Calculated properties

When Hg3MgS2Se2 (R3m) is calculated with hybrid DFT (HSE06), the electron effective mass is 0.06 mₑ. When SnNa2TeO6 (R3) (-1% uniaxial strain parallel to [0001]) is calculated with DFT-PBEsol, the lowest zone-center optical phonon frequency (negative if imaginary) is 139.6 cm^-1, the ε∞ (isotropic average) is 3.366, the zero-frequency electronic refractive index (directional average) is 1.835 and the extraordinary minus ordinary refractive index is -0.228. When Pb3S2I2 (C2/m) is calculated with r2SCAN+SOC, the electron effective mass is 0.28 mₑ. When RbCs3S2 (P-4m2) (under 0.5 GPa) is calculated with DFT (r2SCAN), the lowest zone-center optical phonon frequency (negative if imaginary) is 41.26 cm^-1, the ε∞ (isotropic average) is 3.249, the zero-frequency electronic refractive index (directional average) is 1.802 and the extraordinary minus ordinary refractive index is 0.000. When ZrVI6 (P-31m) is calculated with r2SCAN+D3(BJ) (remark: not the ground state), the calculated band-gap energy is 0.69 eV. When Sn2SrCa2O7 (I4/mmm) is calculated with DFT-PBEsol, the hole effective mass (harmonic mean over directions) is 1.171 mₑ. When MoWNb2C4 (Cm) is calculated with BLYP, the E_f is -0.23 eV/atom. We ran DFT-PBEsol on AlGaPSb (P-4m2) (under 3 GPa) and found that its calculated band-gap energy is 0.32 eV. When CaSr3Te4 (Cmmm) is calculated with PBEsol+D3(BJ), the max. Γ phonon freq. (computed cell) is 191.6 cm^-1. When TaCrSr2O6 (I4/m) is calculated with DFT-PBEsol (remark: not the ground state), the E_f is -2.89 eV/atom. When Ir4P4Te3S (R3) (+1.5% biaxial strain in the (0001) plane) is calculated with DFT (r2SCAN), the E_strained − E_unstrained is 7.238 meV per atom and the direction-averaged in-plane stress σip (positive for tension) is 4.232 GPa. When PtRh2W3 (P3m1) is calculated with SevenNet-l3i5 (machine-learned potential), the lowest zone-center optical phonon frequency (negative if imaginary) is 37.54 cm^-1. We ran DFT (r2SCAN) on Bi2Ag3K3 (R-3m) and found that its lowest zone-center optical phonon frequency (negative if imaginary) is 47.39 cm^-1, its ε∞ (isotropic average) is 9.057 and its zero-frequency electronic refractive index (directional average) is 3.010. When MoTiS4 (R3m) is calculated with GFN1-xTB (tight binding) (remark: doubtful: it relaxed to a cell whose proportions differ from the given one's by over 8%), the lowest zone-center optical phonon frequency (negative if imaginary) is 21.68 cm^-1. We ran DFT (r2SCAN) on MgSO4 (anhydrous magnesium sulfate) (I-4) and found that its E_f is -2.07 eV/atom. In the lab, MgSO4 (phase not stated) shows a formation enthalpy of -1278 kJ/mol (298 K). We ran HISS on TiHf2N3 (I4/mmm) and found that its mean atomic volume is 10.9 Å³/atom.